First-principles data

formula & space group & system & theory & lowest Γ-point phonon frequency excluding acoustic modes (imaginary reported as negative) [cm^-1] \\
\hline
K2HgTiTe4 & I-42m & -3% biaxial strain in the (001) plane & DFT (PBE) & 30.46 \\